DFT results

* ScGa₂AlO₆ in R3: SevenNet-0 (machine-learned potential) elastic modulus C44 75.13 GPa, ν (Hill average) 0.316, longitudinal sound velocity v_l (polycrystalline) 7.805 km s⁻¹, transverse sound velocity v_t of the polycrystalline aggregate 4.050 km s⁻¹, Debye characteristic temperature from elastic data 623.3 K
* Sr₂TiSnO₆ in Amm2: HSEsol computed smallest valence-to-conduction band gap at the same k-point 4.626 eV